Calculated properties

With LDA, we obtain for Al2SiO5 (Cmcm) (remark: doubtful: it includes the strain energy of another functional's geometry) a total-energy difference E − E_P-1 of 73.72 meV atom⁻¹.